Computed values

hydroxylated wurtzite ZnO(0001) with 5.6 bridging OH per nm², etch step *Zn + *OH + HI(g) → *Zn-I + H2O(g) (HI turning OH into H2O), supercell cross-section 1.08 nm² / RPBE//r²SCAN+rVV10 (remark: not checked against measurements; a better way to the gas may need less; the polar slab has an unscreened field) / energy required to desorb the volatile reaction product: 0.59 eV
Ta(110) with a terrace F coverage of 0.8 nm⁻², etch step *TaF3 + *F → TaF4(g) (the Ta is an adatom, and takes F from the terrace), 1.23 nm^2 surface supercell / rev-vdW-DF2//r²SCAN+rVV10 (remark: not checked against measurements; the open-shell product is less sure) / reaction energy of the product desorption step: 3.37 eV
hydroxylated β-Ga2O3(010) with 5.8 μ1-OH and 5.8 μ-OH per nm², etch step *Ga + *OH + HBr(g) → *Ga-Br + H2O(g) (HBr turning OH into H2O), supercell cross-section 1.37 nm² / HSE06-D3(BJ)//r²SCAN+rVV10 (remark: not checked against measurements; a better way to the gas may need less) / energy required to desorb the volatile reaction product: 1.25 eV
Si(111), with one Cl on each top Si atom, etch step (*Si)2SiCl2 → the surface without it + SiCl2(g) (SiCl2 leaving; once the site has reacted with 1 Cl2), 1.15 nm² cell / HSE06-D3(BJ)//r²SCAN+rVV10 (remark: r2SCAN+rVV10 missed its lab check on desorption; an adsorbed atom starts beneath the surface; includes the strain of a crowded layer; other bonds change too) / reaction energy of the product desorption step: 0.20 eV
bare (0001) surface of α-quartz SiO2, capped by siloxane (Si–O–Si) bridges, etch step (*O)2SiF2 + HF(g) + H2O(g) → (*O)SiF3 + *OH + H2O(g) (HF breaking the Si-O back bond, with H2O as the proton's relay; once the site has reacted with 2 HF), supercell cross-section 1.44 nm² / RPBE//r²SCAN+rVV10 (remark: not checked against measurements; a better way to the gas may need less) / energy required to desorb the volatile reaction product: 0.24 eV
hydroxylated rutile SnO2(110) with 4.7 terminal and 4.7 bridging OH groups per nm², reaction O-H* + TiCl4 → O-TiCl3* + HCl (first ligand exchange), periodic surface cell, 1.29 nm² / HSE06-D3(BJ)//r²SCAN+rVV10 (remark: not checked against measurements; includes a rearrangement after desorption; sensitive to the slab's thickness) / E_des (product): -0.03 eV
MgCl2(10-14), ligand transfer Cl* + SiI(CH3)3 → I* + SiCl(CH3)3, which hands I to a top Mg atom (originally bonded to 5 Cl), 1.56 nm² cell / ωB97M-V//r²SCAN+rVV10 (remark: not checked against measurements; includes a rearrangement after desorption) / reaction energy of the product desorption step: 0.07 eV
θ-phase TaN(0001) with one monolayer of NH occupying the lattice sites of the next N layer, reaction N-Ta(NtBu)(NEt2)2* + NH2 → N-Ta(NtBu)(NEt2)(NEtCHMe)* + NH3 (hydrogen abstraction by a radical; following N-H* + Ta(NtBu)(NEt2)3 → N-Ta(NtBu)(NEt2)2* + HNEt2; the grafted Ta is bonded to one N of the surface), periodic surface cell, 0.89 nm² / r²SCAN+rVV10 (remark: not checked against measurements; its electronic state is in doubt) / E_des (product): 0.20 eV
a-Si3N4 surface at coverages of 4.3 nm⁻² for NH2 and 4.3 nm⁻² for NH, etch step (*N)2SiF2 + HF(g) + HF(g) → (*N)SiF3 + *NH + HF(g) (HF breaking the Si-N back bond, with a second HF as the proton's relay; once the site has reacted with 1 HF), at the silicon atom that originally has 1.59 and 1.60 Å Si-F bonds and 1.71 and 1.73 Å Si-N bonds, losing the 1.71 Å bond, 1.16 nm² per cell / RPBE//r²SCAN+rVV10 (remark: not checked against measurements; a better way to the gas may need less; its edge-sharing tetrahedra may be unusually reactive; one patch of a glass that a learned potential made; one site of one small amorphous model; the surface is metastable, as it has a lower form) / energy required to desorb the volatile reaction product: 0.12 eV
Si0.5Ge0.5(100) 2×1 with a single Cl bonded to each dimer atom, etch step (*Ge)SiCl3 + Cl(g) → *Ge• + SiCl4(g) (Cl• breaking the last Si-Ge back bond, from the Si side; once the site has reacted with 2 Cl2), at a site where one Si atom starts bonded to Cl at 2.07, Cl at 2.07, Cl at 2.09, Cl at 2.68, Ge at 2.55 Å, 1.22 nm² cell / RPBE//r²SCAN+rVV10 (remark: not checked against measurements; includes the strain of a crowded layer; one random arrangement of the alloy; other bonds change too) / reaction energy of the product desorption step: -0.19 eV
amorphous Si2N2O with 1.7 × 10¹⁴ NH2/cm², 3.4 × 10¹⁴ OH/cm² and 3.4 × 10¹⁴ NH/cm², etch step (*O)SiF3 + HF(g) → *OH + SiF4(g) (HF breaking the last Si-O back bond, with a neighbouring group of the surface as the proton's relay; once the site has reacted with 2 HF; the site also has a dative bond to *NH2), reactive Si, pre-reaction bond lengths F 1.64, F 1.64, F 1.67, N 1.74, O 1.77 Å, 1.77 Å bond broken, 1.18 nm² supercell / r²SCAN+rVV10 (remark: not checked against measurements; a better way to the gas may need less; its edge-sharing tetrahedra may be unusually reactive; one patch of a glass that a learned potential made; one site of one small amorphous model; other bonds change too; the reference surface relaxed to a lower form; the surface is metastable, as it has a lower form) / energy required to desorb the volatile reaction product: 0.32 eV
GaN(10-10) with every surface Ga capped by one NH2 and every surface N by one H, reaction N-H* + Ti(NMe2)4 → N-Ti(NMe2)3* + HNMe2 (first ligand exchange), slab area 0.99 nm² per cell / HSE06-D3(BJ)//r²SCAN+rVV10 (remark: not checked against measurements; includes a rearrangement after desorption) / energy cost of releasing the product molecule from the surface into the gas phase: -0.30 eV
clean (001) facet of β-Mo2N, etch step *Mo + *NH2 + HF(g) → *Mo-F + NH3(g) (HF turning NH2 into NH3; once the site has reacted with 2 HF), 1.44 nm^2 surface supercell / RPBE//r²SCAN+rVV10 (remark: not checked against measurements; a better way to the gas may need less; its electronic state is in doubt; r2SCAN+rVV10's magnetism here may be an artefact; the surface is metastable, as it has a lower form) / reaction energy of the product desorption step: 1.13 eV
rutile-structured GeO2 (110) surface without adsorbates, etch step *OH + *OH → *O + H2O(g) (H2O forming from OH and a neighbouring OH; once the site has reacted with 2 HCl), supercell cross-section 1.07 nm² / RPBE//r²SCAN+rVV10 (remark: not checked against measurements; a better way to the gas may need less; sensitive to the slab's thickness) / energy required to desorb the volatile reaction product: 0.83 eV
amorphous HfO2 with 6.7 OH per nm², etch step *Hf + *OH + HCl(g) → *Hf-Cl + H2O(g) (HCl turning OH into H2O), 1.19 nm² cell / r²SCAN+rVV10 (remark: not checked against measurements; a better way to the gas may need less; one patch of a glass that a learned potential made) / reaction energy of the product desorption step: 1.22 eV
Ru(10-10) with a terrace Cl coverage of 1.1 nm⁻², etch step *RuCl3 + *Cl → RuCl4(g) (the Ru is an adatom, and takes Cl from the terrace), 0.92 nm^2 surface supercell / r²SCAN+rVV10 (remark: not checked against measurements; a structure isn't fully relaxed; its electronic state is in doubt; r2SCAN+rVV10's magnetism here may be an artefact; the open-shell product is less sure) / reaction energy of the product desorption step: 7.94 eV
AlN(10-10), with one F on each top Al and one H on each top N, etch step *AlF + *N + HF(g) + H2O(g) → *AlF-F + *N-H + H2O(g), where F is shared with Al (HF splitting its H-F bond over AlF and N, with H2O as the proton's relay), 0.93 nm² cell / RPBE//r²SCAN+rVV10 (remark: not checked against measurements; a better way to the gas may need less) / energy required to desorb the volatile reaction product: 0.13 eV
RuAl(110) with 4.0 chlorine atoms per square nanometre on the terrace, etch step *RuCl + *Cl → RuCl2(g) (the Ru is an adatom, and takes Cl from the terrace), 1.00 nm^2 surface supercell / rev-vdW-DF2//r²SCAN+rVV10 (remark: not checked against measurements; its electronic state is in doubt; r2SCAN+rVV10's magnetism here may be an artefact; the open-shell product is less sure; the product is barely a minimum) / reaction energy of the product desorption step: 4.36 eV